DFT results

| crystal | space group | functional | result |
|---|---|---|---|
| Al₃Ni₃Er₅Ge₄ | Pmmn, #59 | DFT (r2SCAN) | n(Er 5d) per atom summed over filled states 2.2; occupied Er 5d band centre relative to E_F -2.80 eV; n(Ni 3d) per atom summed over filled states 8.9; occupied Ni 3d band centre relative to E_F -2.17 eV; n(Al 3p) per atom summed over filled states 2.2; occupied Al 3p band centre relative to E_F -3.56 eV |
| Ga₃PdCa₃ | C2/m, #12 | DFT (r2SCAN) | Ga–Ga nearest-neighbor distance 2.55 angstrom; nearest-neighbour Pd–Ga distance 2.55 angstrom; nearest-neighbour Ca–Ga distance 3.10 angstrom |